Q: What does r2SCAN+rVV10 give for SrSn2ICl5 in Ama2, orthorhombic?
A: The energy above the convex hull of competing phases is 15 meV per atom.

Q: What does DFT (r2SCAN) give for SrMn4Bi5 in P-6m2?
A: The average volume per atom is 26.9 Å3/atom.

Task: estimate the hybrid DFT (HSE06) result for IrTeBr in P3m1, trigonal.
Answer: calculated minimum direct band gap 2.26 eV

Task: estimate the r2SCAN+D4 result for LuBiO2Se in P21/m, monoclinic.
Answer: formation energy from the elements -2.22 eV/atom